DFT results

formula  symmetry  system  method  remark  largest spin moment on one atom [μB]
SrCoRuGe2(1 0 0) slab  I-4m2  4.1 Å slab  GGA-PBEsol  doubtful: this method may have relaxed the cell to another structure than the given one  1.083